{"formula": "CeRu2P2", "sg": "I4/mmm", "xc": "r²SCAN", "bulk modulus B [GPa]": 140}
{"formula": "Ba2AcBiO6", "sg": "I4/m", "xc": "r²SCAN", "density [g/cm^3]": 7.58, "energy relative to competing phases [meV atom⁻¹]": 8, "crystal binding energy relative to isolated atoms [eV/atom]": 5.24}
{"formula": "Ce2Al9C8", "sg": "R3m", "xc": "r²SCAN", "computed band gap [eV]": 0.00}
{"formula": "LaCoO3", "sg": "P2_1/c", "xc": "r2SCAN+U", "energy relative to competing phases [meV atom⁻¹]": -29}
{"formula": "TlIrTeCl2", "sg": "Pnma", "xc": "r2SCAN+rVV10", "density [g/cm^3]": 7.89, "energy relative to competing phases [meV atom⁻¹]": 39, "crystal binding energy relative to isolated atoms [eV/atom]": 3.79}
{"formula": "Rb3TiF6", "sg": "I4/mmm", "xc": "r2SCAN+U", "remark": "the magnetic order is undecided", "magnetization M [μB/atom]": 0.10}
{"formula": "U3N2S", "sg": "P-3m1", "xc": "r²SCAN", "E_form [eV/atom]": -1.54}
{"formula": "CH3Br", "sg": "Cmc2_1", "xc": "HSE06", "computed minimum direct energy gap [eV]": 6.03}
{"formula": "PuVO4", "sg": "I4_1/amd", "xc": "r²SCAN", "magnetization M [μB/atom]": 0.00}
{"formula": "LiTaS2", "sg": "R3m", "xc": "r²SCAN", "density [g/cm^3]": 6.67, "energy relative to competing phases [meV atom⁻¹]": 17, "crystal binding energy relative to isolated atoms [eV/atom]": 5.29}
{"formula": "LiCoGaH5", "sg": "P4/nmm", "xc": "PBE", "density [g/cm^3]": 4.01, "energy relative to competing phases [meV atom⁻¹]": 68, "crystal binding energy relative to isolated atoms [eV/atom]": 2.67, "DOS(EF) [per eV per atom]": 0.03}
{"formula": "Rb2BaCl4", "sg": "I-42d", "xc": "r2SCAN0", "computed band gap [eV]": 7.62}
{"formula": "RbNa3SiO4", "sg": "C2/c", "xc": "r²SCAN", "magnetization M [μB/atom]": 0.00}
{"formula": "Rb2MoF5", "sg": "P4/mmm", "xc": "r²SCAN", "magnetization M [μB/atom]": 0.00}
{"formula": "BBr3", "sg": "P6_3/m", "xc": "HSE06", "computed band gap [eV]": 4.89}
{"formula": "Fe7RhN", "sg": "P4_2/mmc", "xc": "r²SCAN", "average volume per atom [Å^3/atom]": 11.6}